When an In atom (bonded to 6 O; 3.69 Å from the defect) at interstitial H (charge -1; as H on metal; nearest metals Ga at 1.6 Å, Zn at 2.5 Å, Zn at 2.8 Å, Ga at 3.1 Å and Ga at 3.2 Å) in amorphous InGaZnO4 (cooled at 270 K/ps) is calculated with HSE06 on r²SCAN geometries (remark: such values missed their lab check, which had only other elements; a learned potential made the glass; usually not the lowest form at this charge; the sign means little, as η is near 1), the nuclear quadrupole interaction constant C_Q(¹¹⁵In) is 171 MHz.